First-principles data

When a substitutional tin impurity at the aluminum site in rhombohedral AlGaSc2O6 (space group R3) (1 in 4) is calculated with GGA-PBE, the total spin magnetic moment of the cell is 0.933 μB and the maximum site-projected spin moment is 0.588 μB. We ran GGA-PBE on S substituting for As in KMg3ZnAsO3 (space group Amm2) (1 in 4) (remark: doubtful) and found that its total spin magnetic moment of the cell is 0.112 μB and its maximum site-projected spin moment is 0.003 μB. When Ta substituting for W (site 1 of 2) in W3MoS8 (space group P-6m2) (16.7% Ta) is calculated with r²SCAN+D3(BJ) (remark: doubtful), the total spin magnetic moment of the cell is 0.435 μB and the maximum site-projected spin moment is 0.245 μB. We ran DFT-LDA on a neutral Ga vacancy in InGaN2 (space group P-4m2) (under -0.5% of biaxial strain in the (001) plane (on the ordered crystal's own axes), 32-atom cell) and found that its total spin magnetic moment of the cell is 2.975 μB and its maximum site-projected spin moment is 0.621 μB. When a neutral cadmium vacancy in wurtzite CdS (36-atom cell) is calculated with GGA-PBEsol (remark: doubtful), the total spin magnetic moment of the cell is 0.486 μB and the maximum site-projected spin moment is 0.070 μB. When the neutral phosphorus self-interstitial in rhombohedral ordered AlP0.5As0.5 (space group R3m) (under +1.2% of biaxial strain in the (0001) plane ({111} on the underlying cubic axes), 28-atom cell) is calculated with r2SCAN meta-GGA, the total spin magnetic moment of the cell is 1 μB and the maximum site-projected spin moment is 0.141 μB. When Sb substituting for Ge (site 1 of 2) in ScGe2NbO8 (space group I-4) (1 in 4) is calculated with r²SCAN+D3(BJ) (remark: doubtful: the moment doesn't fit the electron count, so bands are partly filled on this k-mesh), the total spin magnetic moment of the cell is 0.894 μB and the maximum site-projected spin moment is 0.119 μB. We ran r2SCAN meta-GGA on a substitutional phosphorus impurity at the selenium site (4-fold site) in rhombohedral K3SbSe4 (space group R3c) (1 in 16) and found that its total spin magnetic moment of the cell is 1 μB and its maximum site-projected spin moment is 0.289 μB.